Calculated properties

copper diselenide (CuSe2) (Pnnm), (100)-oriented surface, 12.5 Å slab by PBE (remark: doubtful: it includes the strain energy of another functional's geometry) → surface formation energy 0.33 J m⁻²
white tin (tin), (110)-oriented surface, 10.3 Å slab by LDA (remark: doubtful: it includes the strain energy of another functional's geometry) → surface formation energy 0.73 J m⁻² [observed: Sn (I41/amd): mean surface energy 0.68 J/m² (at the melting point)]